La3TeS2 (space group P-3m1) by optB88-vdW (remark: doubtful: it includes the strain energy of another functional's geometry) -> formation enthalpy -2.20 eV/atom
PdZn2 (space group Fm-3m) by MACE-MPA-0 (machine-learned potential) -> formation enthalpy -0.24 eV/atom
Mg2Sr3BaAsP3 (space group Cm) by mBEEF -> formation enthalpy -1.18 eV/atom
Ag2Cs3Cl2Br3 (space group I4/mmm) by rMS-RPBEl -> formation enthalpy -1.24 eV/atom
Ga9NAs8 (space group P31m) by PET-MAD-S 1.6+D3(BJ) (machine-learned potential) -> formation enthalpy -0.39 eV/atom
Cu2Nb (space group P6/mmm) by MACE-MPA-0 (machine-learned potential) -> formation enthalpy 0.03 eV/atom
Al2SiO5 (space group Cmcm) by r²SCAN+D3(BJ) -> formation enthalpy -3.14 eV/atom [experiment: Al2SiO5 (sillimanite, Pnma): formation enthalpy -2587.8 kJ/mol, or -3.3525 eV/atom (298 K)]
AlNaCs2Br6 (space group Fm-3m) by PET-OMat-S (machine-learned potential) -> formation enthalpy -1.63 eV/atom
Sc3IrGa5 (space group P-62m) by HSE06 -> formation enthalpy -0.85 eV/atom
BiAg5Ba2Se5S (space group Cm) by BEEF-vdW -> formation enthalpy -0.76 eV/atom
BaSrN2Cl (space group P-1) by PBEsol -> formation enthalpy -1.31 eV/atom
Na2YBiTe4 (space group P2/m) by r2SCAN -> formation enthalpy -1.12 eV/atom